Computed values

Within WC, a neutral Li vacancy in Li2S in I4/mmm (under -1% of biaxial strain in the (001) plane, 48-atom cell, S-rich) (remark: doubtful: it includes the strain energy of another functional's geometry) is found to have a formation energy of 1.33 eV.
A sheet of Ga2SeS in P3m1 (1 layer) was studied in HSE06 (remark: doubtful), where its electron affinity equals 3.57 eV.
Within r2SCAN, an atomically thin sheet of rhombohedral MgSiTe3 in R3m (2-layer-thick film) is found to have a density of states within about 0.2 eV of the Fermi level of 0.417 states/eV per atom.
Within PBE, a sulfur-for-nitrogen substitution (site 2 of 4) in triclinic Zr8CN7 in P-1 (on 1 of 14 sublattice sites) is found to have a substitution energy of 1.90 eV.
Neutral lanthanum on the gold site in tetragonal LaAu2Si2 in I4/mmm (25-atom cell, chemical potentials of the pure elements) was studied in PBE (remark: doubtful: the cell, or its vacuum, may be too small for this result), where its formation energy equals 1.73 eV.
Within r2SCAN, N substituting for C (next to 4 Si) in NbSi4C5 in Cm (1 in 25) (remark: doubtful: it includes the strain energy of another functional's geometry) is found to have a substitution energy of -0.99 eV.
Within r2SCAN, tetragonal Hf2CN (110) in P4/mmm (film thickness 4.6 Å) (remark: doubtful: it includes the strain energy of another functional's geometry) is found to have a surface energy of 1.91 J/m2.
Within PBEsol, orthorhombic In3SbAs2 in Cmc21 is found to have a transverse speed of sound in a polycrystal of 2.026 km/s and an elastic Debye temperature of 216.3 K.
An atomically thin sheet of rhombohedral GST-124 (GeSb2Te4) in R3m (2-layer-thick film) was studied in LDA, where its cleavage energy equals 0.43 J/m2.
Within PBEsol, the (100) surface of Ge2Si5C in I-4 (13.2 Å film) (remark: doubtful: it includes the strain energy of another functional's geometry) is found to have a surface energy of 1.45 J/m2.
Within MACE-MPA-0 (machine-learned potential), a mercury-for-aluminum substitution (next to 1 As and 3 P) in rhombohedral ordered AlP0.5As0.5 in R3m (+4.5% biaxial strain in the (0001) plane (cubic {111}), 1 in 14 substituted) is found to have a substitution energy of 1.29 eV.
monoclinic ordered In0.4Ga0.6As in Cm was studied in r2SCAN, where its lattice constant a equals 13.68 Å, its lattice constant b equals 4.127 Å, its lattice constant c equals 10.13 Å and its β of the conventional cell equals 119.3 °.
The (100) surface plane of tetragonal niobium monoarsenide (NbAs) in I41md (film thickness 5.2 Å) was studied in PBEsol, where its surface energy equals 2.58 J/m2.
monoclinic HfNbS4 in P2/m was studied in PBE+D3(BJ), where its lowest optical phonon at the zone centre (negative if imaginary) equals 90.89 cm⁻¹.
Within PBE, orthorhombic MoGeSi (010) in Cmmm (film thickness 8.1 Å) is found to have a work function of 4.36 eV.
Neutral selenium on the germanium site in rhombohedral GeSb2Se4 in R3m (28-atom cell, chemical potentials of the pure elements) was studied in PET-OMAD-S (machine-learned potential) (remark: doubtful: it includes the strain energy of another functional's geometry), where its formation energy equals 1.07 eV.
A chlorine-for-sulfur substitution (site 2 of 2) in α-disodium disulfide in P-62m (8.33% Cl substitution) was studied in r2SCAN, where its computed gap between filled and empty levels equals 0.000 eV.
An atomically thin sheet of Mo3WS4Se4 was studied in PBEsol (remark: doubtful), where its electron affinity equals 4.30 eV.
monoclinic Cs4HfZrIBr11 in Cm was studied in PBEsol, where its volume equals 35.7 Å³/atom.
Within PET-OMAD-S (machine-learned potential), orthorhombic AuCuIn8 (010) in C222 (film thickness 18.3 Å) is found to have a surface energy of 0.48 J/m2.
Within PBE, the (110) surface of B2 CoGa in Pm-3m (8.2 Å film) is found to have a surface energy of 1.43 J/m2.
rhombohedral Mg4AlSb in R-3m was studied in PBE+D3 (remark: doubtful), where its density of states within about 0.4 eV of the Fermi level equals 0.210 states/eV per atom.
Within PBE, a neutral Se interstitial in rock-salt SrSe in Fm-3m (32-atom cell, Se-rich) is found to have a formation energy of 1.91 eV.
monoclinic Ru2GaP (100) in P21 (film thickness 9.5 Å) was studied in PET-MAD-S 1.6 (machine-learned potential), where its surface energy equals 2.22 J/m2.